DFT results

BHCl2* → BHCl* + Cl* on Mo(110); harmonic transition-state theory on optB88-vdW//rev-vdW-DF2 (remark: the same calculation in rev-vdW-DF2 missed its lab check on barriers); log10(kf/s⁻¹) at 200 °C 12.5; log10(kf/s⁻¹) at 300 °C 12.6; log10(kf/s⁻¹) at 400 °C 12.7; lg(k_rev/s⁻¹) at 300 °C, site-normalised, unit coverages 3.6; reactive sticking coefficient at 300 °C (log10) 0.0
elementary step Si3H8* + * → SiH3SiH2* + SiH3* on tetragonal MoSi2(112) with Si termination; harmonic transition-state theory on RPBE//rev-vdW-DF2 (remark: the reactant is unbound in this method, so this means little); log10(kf/s⁻¹) at 200 °C 4.2; log10(kf/s⁻¹) at 300 °C 5.5; log10(kf/s⁻¹) at 400 °C 6.5
W(110) surface reaction CpH_ads → Cp_ads + H_ads; harmonic transition-state theory on RPBE//rev-vdW-DF2; log10(kf/s⁻¹) at 200 °C 11.1; log10(kf/s⁻¹) at 300 °C 11.5; log10(kf/s⁻¹) at 400 °C 11.7; lg(k_rev/s⁻¹) at 300 °C, site-normalised, unit coverages 5.4; reactive sticking coefficient at 300 °C (log10) 0.0
fragmentation of adsorbed CH3OH into CH3 and OH adspecies on Si-terminated NbSi2(10-12); harmonic transition-state theory on r2SCAN+rVV10//rev-vdW-DF2 (remark: the same calculation in rev-vdW-DF2 missed its lab check on barriers; a structure isn't fully relaxed; a lower path, on which other bonds change too, may exist); log10(kf/s⁻¹) at 200 °C 6.9; log10(kf/s⁻¹) at 300 °C 8.1; log10(kf/s⁻¹) at 400 °C 9.0; lg(k_rev/s⁻¹) at 300 °C, site-normalised, unit coverages -10.5; reactive sticking coefficient at 300 °C (log10) -2.6
surface reaction ScI* → Sc* + I* on the Al/Sc-terminated Al3Sc(111) surface; harmonic transition-state theory on optB88-vdW//rev-vdW-DF2 (remark: the same calculation in rev-vdW-DF2 missed its lab check on barriers; no saddle was found on the path); log10(kf/s⁻¹) at 200 °C 3.6; log10(kf/s⁻¹) at 300 °C 5.4; log10(kf/s⁻¹) at 400 °C 6.6; lg(k_rev/s⁻¹) at 300 °C, site-normalised, unit coverages 13.0
SiH2* → SiH* + H* on the Si-terminated tetragonal WSi2(112) surface; harmonic transition-state theory on rev-vdW-DF2 (remark: this method missed its lab check on barriers; the barrier may be too low, as DFT didn't follow the whole path); log10(kf/s⁻¹) at 200 °C 7.1; log10(kf/s⁻¹) at 300 °C 8.1; log10(kf/s⁻¹) at 400 °C 8.8; lg(k_rev/s⁻¹) at 300 °C, site-normalised, unit coverages 6.5
surface reaction Mo(NH)I3(ads) → MoI3(ads) + NH(ads) on Mo/N-terminated β-Mo2N(001); harmonic transition-state theory on r2SCAN+rVV10//rev-vdW-DF2 (remark: the same calculation in rev-vdW-DF2 missed its lab check on barriers; the program warned about an electronic state; only an estimate, as no saddle converged); log10(kf/s⁻¹) at 200 °C 3.7; log10(kf/s⁻¹) at 300 °C 5.3; log10(kf/s⁻¹) at 400 °C 6.5
CH2C* → CH2* + C* on Co(0001); harmonic transition-state theory on RPBE//rev-vdW-DF2; log10(kf/s⁻¹) at 200 °C -4.1; log10(kf/s⁻¹) at 300 °C -1.1; log10(kf/s⁻¹) at 400 °C 1.0; lg(k_rev/s⁻¹) at 300 °C, site-normalised, unit coverages 6.4
the reaction HCN* → CN* + H* on Si-terminated ZrSi2(021) (axes c < a < b); harmonic transition-state theory on optB88-vdW//rev-vdW-DF2 (remark: the same calculation in rev-vdW-DF2 missed its lab check on barriers; the surface itself rearranges); log10(kf/s⁻¹) at 200 °C 1.2; log10(kf/s⁻¹) at 300 °C 3.4; log10(kf/s⁻¹) at 400 °C 4.9; lg(k_rev/s⁻¹) at 300 °C, site-normalised, unit coverages 0.8; reactive sticking coefficient at 300 °C (log10) 0.0
CH3C(C)OH* → CH3C(C)O* + H* on Ru(0001); harmonic transition-state theory on RPBE//rev-vdW-DF2; log10(kf/s⁻¹) at 200 °C 9.2; log10(kf/s⁻¹) at 300 °C 10.0; log10(kf/s⁻¹) at 400 °C 10.6; lg(k_rev/s⁻¹) at 300 °C, site-normalised, unit coverages 9.2
CH3C(O)2CHC(CH3)O* → acac* + O* on the Rh(111) surface, acac: acetylacetonate; harmonic transition-state theory on RPBE//rev-vdW-DF2; log10(kf/s⁻¹) at 200 °C 9.1; log10(kf/s⁻¹) at 300 °C 9.6; log10(kf/s⁻¹) at 400 °C 10.0; lg(k_rev/s⁻¹) at 300 °C, site-normalised, unit coverages 3.6
dissociation step CH3NH(a) → CH3(a) + NH(a) on the Si-terminated C49-TiSi2(021) slab (bulk cell with a < c < b); harmonic transition-state theory on optB88-vdW//rev-vdW-DF2 (remark: the same calculation in rev-vdW-DF2 missed its lab check on barriers); log10(kf/s⁻¹) at 200 °C -8.9; log10(kf/s⁻¹) at 300 °C -4.9; log10(kf/s⁻¹) at 400 °C -2.1; lg(k_rev/s⁻¹) at 300 °C, site-normalised, unit coverages -11.6